DFT results

Al2AsSb in P3m1; PET-MAD-S 1.6 (machine-learned potential); elastic stiffness constant C44 26.77 GPa; polycrystalline Poisson's ratio ν (Hill average) 0.268; Vickers hardness H_V from an empirical formula 4.850 GPa; polycrystalline longitudinal sound velocity 5.054 km s⁻¹; speed of sound (shear waves, polycrystal) 2.844 km s⁻¹; Debye temperature from elastic constants 317.2 K
NiW in R-3m; EAM (force field); elastic stiffness constant C44 42.14 GPa; polycrystalline Poisson's ratio ν (Hill average) 0.397; polycrystalline longitudinal sound velocity 3.546 km s⁻¹; speed of sound (shear waves, polycrystal) 1.463 km s⁻¹; Debye temperature from elastic constants 202.7 K
Sn2Pb5S5Se2 in R3m; PET-OMAD-S (machine-learned potential); elastic stiffness constant C44 44.92 GPa
Fe2Co3Ni in P3m1; EAM (force field); elastic stiffness constant C44 42.74 GPa